According to PBEsol on HSE06 geometries, Si_{Al}–Zr_{Al} in α-aluminium oxide (q = +1, S = 1/2, approximately C1 symmetry) (remark: this charge is never the stable one) has a net unpaired spin on all aluminum atoms combined of 0.06 electrons, a net unpaired spin on all oxygen atoms combined of 0.29 electrons, a net unpaired spin on all silicon atoms combined of 0.01 electrons and a net unpaired spin on all zirconium atoms combined of 0.64 electrons.